DFT results

r2SCAN+rVV10 gives C16H15BrN2O2 in Cc a formation enthalpy of -0.18 eV atom⁻¹.
r2SCAN meta-GGA predicts that BaCu2In in P63/mmc has a g(EF) of 0.55 per eV per atom.
HSE06 hybrid DFT gives Li-aegirine (LiFeSi2O6) in C2/c a calculated band gap Eg of 4.02 eV.
r2SCAN meta-GGA predicts that CaMgPt2Al2 in P-3m1 has a bare intraband plasma frequency ħω_p of 5.91 eV, a lowest unscreened intraband plasma energy over electric-field directions of 4.36 eV, an energy of the lowest plasmon mode of 2.79 eV, a width of the transparent window on the high-energy side of the plasmon of 0.00 eV, a −ε′/ε″ (633 nm) of 0.47 and a solar-weighted absorptance of an optically thick sample of 33 %.
r2SCAN meta-GGA predicts that Sr2Ag3Zn4Ga in P-4m2 has a spectral width of the indefinite-permittivity range of 0.00 eV and an average interband contribution to Im(ε) in the 800–2500 nm range of 44.
r2SCAN+rVV10 gives MnFeSe2 in P-4m2 a magnetic moment per atom of 0.00 μB/atom.
r2SCAN+SOC gives Na3ReO4(OH)2 in P21/m a spin splitting of the valence band of 0.00 meV, a valence-band spin-splitting strength αv of 0.00 eV Å, a spin splitting ΔCB of 0.00 meV and a spin-splitting parameter α of the conduction band of 0.00 eV Å.
r2SCAN meta-GGA predicts that Ba2Ru4Ge3As in Amm2 has a bulk modulus of 69 GPa.
r2SCAN meta-GGA predicts that Sc4MgNi5 in P4/mmm has a bare plasma frequency ωpl of 5.25 eV, a Fermi velocity vF (rms) of 5.38 ×10⁵ m/s, an electrical resistivity times electron MFP of 9.96 ×10⁻¹⁶ Ω m², a smallest intraband plasma frequency of 4.79 eV, a Drude plasma energy (maximum over directions) of 5.46 eV and a figure of merit ρλ along the optimal transport axis of 9.13 ×10⁻¹⁶ Ω m².
r2SCAN+rVV10 shifted to the HSE06 gap predicts that C18H10BrFNNiS10 in P1 has a calculated blueshift of the absorption onset from the bandgap of 0.01 eV, a photon energy hν at the 10 per micron onset of direct absorption of 0.85 eV, an α_dir(589 nm) of 7.1 per μm and a photovoltaic efficiency limit of a 0.5 μm film from direct optical transitions of 15.9 %.
r2SCAN meta-GGA predicts that PtZnAl4 in I41/amd has a calculated Eg^SOC of 0.00 eV.
r2SCAN+rVV10 predicts that Cs6TiS4 in P63mc has an avg. Bader vol. (Cs) of 40.9 Å3, an avg. Bader vol. (Ti) of 11.6 Å3 and an avg. Bader vol. (S) of 37.4 Å3.
r2SCAN meta-GGA predicts that Y6MgZn2 in Immm has a maximum ρλ over the transport axes of 56.9 ×10⁻¹⁶ Ω m².
r2SCAN meta-GGA gives Y3Ag2Au in P-3m1 a C11 of 123 GPa, a C12 of 60.7 GPa, a C13 of 56.9 GPa, a C33 of 124 GPa, a C44 of 28.9 GPa and a C14 of 2.9 GPa.
r2SCAN meta-GGA predicts that LaTc2Al2B in P4/mmm has a highest B NQR frequency of 0.810 MHz.
r2SCAN meta-GGA predicts that Zn2PbAs2 in P-3m1 has a cell volume per atom of 22.1 Å^3/atom.